Simulation summary

| crystal | symmetry | case | theory | bulk modulus K [GPa] |
|---|---|---|---|---|
| monoclinic C3InN6Sc | Cm, #8 | - | PET-OMat-S (machine-learned potential) | 58 |
| Sc2BiS | R-3m | - | SevenNet-l3i5 (machine-learned potential) | 83 |
| Ca2Ir4ZnSi3 | P-4m2 | on the lattice of Ca2Ir4ZnGe3 | r²SCAN | 124 |
| tetragonal AuNi2Ti | P4/mmm, #123 | - | r²SCAN | 195 |